Computed values

When a (100) slab of tetragonal GeSc2Te4 in #119 (8.7 Å film) is calculated with r2SCAN, the mean NN distance is 2.800 Å, the film thickness t from the outermost nuclear positions is 6.931 Å and the shortest interatomic contact is 2.669 Å. We ran r2SCAN on the (11-20) surface of La6Co2Pd in P-31m (13.9 Å film) and found that its mean NN distance is 2.650 Å, its film thickness t from the outermost nuclear positions is 12.42 Å and its shortest interatomic contact is 2.270 Å. When a (100) slab of monoclinic AgAl in #12 (8.2 Å film) is calculated with r2SCAN, the mean NN distance is 2.771 Å, the film thickness t from the outermost nuclear positions is 6.130 Å and the shortest interatomic contact is 2.739 Å. When a (101) slab of cubic Ti6CSb2 in #225 (4.8 Å film) is calculated with PBEsol, the mean NN distance is 2.244 Å, the film thickness t from the outermost nuclear positions is 2.909 Å and the shortest interatomic contact is 2.044 Å. When a (010) slab of orthorhombic PbSn2Te3 in #71 (12.7 Å film) is calculated with HSE06, the mean NN distance is 2.978 Å, the film thickness t from the outermost nuclear positions is 9.728 Å and the shortest interatomic contact is 2.942 Å. When a (100) slab of orthorhombic Cd4HgS4Te in #44 (8.5 Å film) is calculated with HSE06, the mean NN distance is 2.524 Å, the film thickness t from the outermost nuclear positions is 7.020 Å and the shortest interatomic contact is 2.478 Å. When a (11-20) slab of hexagonal Ni3InBi in #187 (4.3 Å film) is calculated with r2SCAN, the mean NN distance is 2.506 Å, the film thickness t from the outermost nuclear positions is 3.013 Å and the shortest interatomic contact is 2.464 Å. We ran HSE06 on a (001) slab of monoclinic In2S2Se in #15 (11.9 Å film) and found that its mean NN distance is 2.551 Å, its film thickness t from the outermost nuclear positions is 9.573 Å and its shortest interatomic contact is 2.479 Å. We ran r2SCAN on a (100) slab of tetragonal HfNi2B2 in #139 (6.8 Å film) and found that its mean NN distance is 2.027 Å, its film thickness t from the outermost nuclear positions is 5.055 Å and its shortest interatomic contact is 1.765 Å. When a (110) slab of cubic MgYPdAu in #216 (11.9 Å film) is calculated with r2SCAN, the mean NN distance is 2.848 Å, the film thickness t from the outermost nuclear positions is 9.797 Å and the shortest interatomic contact is 2.778 Å. When a (110) film of YScAuAg (about 10 Å thick, with Cu for the outermost Ag) is calculated with PBEsol, the mean NN distance is 2.771 Å, the distance between the outermost atomic planes is 7.468 Å and the substituent–host nearest-neighbor distance in the film is 2.637 Å. We ran PBEsol on the (010) surface of Ca2NiC2 in P-3m1 (6.6 Å film) and found that its mean NN distance is 1.901 Å, its film thickness t from the outermost nuclear positions is 4.617 Å and its shortest interatomic contact is 1.304 Å.